Simulation summary

With PBE, we obtain for the (010) face of monoclinic AgCuGeSe3 (Cm) (t_film = 8.2 Å) a specific surface energy of 0.2 J/m². With MACE-MPA-0 (machine-learned potential), we obtain for the (11-20) face of rhombohedral Ba2N (R-3m) (t_film = 9.8 Å) a specific surface energy of 0.3 J/m². With r2SCAN, we obtain for the (110) face of monoclinic C5Mo6 (C2/m) (t_film = 13.2 Å) a specific surface energy of 1.8 J/m². Calculations on the (001) face of orthorhombic Hf2N3Nb (Immm) (t_film = 19.0 Å) with PET-OMat-S (machine-learned potential) yield a specific surface energy of 2.3 J/m². With r2SCAN, we obtain for the (11-20) face of hexagonal CaCuP (P63/mmc) (t_film = 8.0 Å) a specific surface energy of 1.2 J/m². With r2SCAN, we obtain for the (010) face of monoclinic AlBGaInSb4 (Cm) (t_film = 6.4 Å) (remark: doubtful: it includes the strain energy of another functional's geometry) a specific surface energy of 0.4 J/m². Calculations on the (11-20) surface of WC-type TaC (P-6m2) (7.6 Å film) with PET-OMat-S (machine-learned potential) yield a specific surface energy of 2.3 J/m². In experiments on TaC (phase not stated), the mean surface energy is 1.29 J/m² (1373 K). Calculations on the (001) face of orthorhombic AsCa3N (Pnma) (t_film = 6.7 Å) with PBE (remark: doubtful: it includes the strain energy of another functional's geometry) yield a specific surface energy of 0.9 J/m². Calculations on the (11-20) face of rhombohedral Ca2IN (R-3m) (t_film = 7.5 Å) with PBE (remark: doubtful: it includes the strain energy of another functional's geometry) yield a specific surface energy of 0.5 J/m². Calculations on the (100) face of tetragonal Cs2FI (P4/mbm) (t_film = 8.7 Å) with PBEsol yield a specific surface energy of 0.1 J/m². Calculations on the (110) surface of Heusler LiAg2Sn (Fm-3m) (6.9 Å film) with PBE (remark: doubtful: it includes the strain energy of another functional's geometry) yield a specific surface energy of 0.6 J/m². With PBE, we obtain for the (110) face of chalcopyrite CuInTe2 (t_film = 8.9 Å) a specific surface energy of 0.3 J/m². With r2SCAN, we obtain for the (11-20) surface of TaSiC2 (R3m) (6.4 Å film) (remark: doubtful: it includes the strain energy of another functional's geometry) a specific surface energy of 1.9 J/m². With PW91, we obtain for the (010) surface of Ni2GeSi (P21/m) (5.0 Å film) (remark: doubtful: it includes the strain energy of another functional's geometry) a specific surface energy of 1.6 J/m². Calculations on the (001) surface of Pt2Mo-type VNi2 (Immm) (11.3 Å film) with PBE (remark: doubtful: it includes the strain energy of another functional's geometry) yield a specific surface energy of 2.9 J/m². With PBEsol, we obtain for the (111) face of cubic VZn3 (Pm-3m) (t_film = 6.5 Å) a specific surface energy of 2.0 J/m².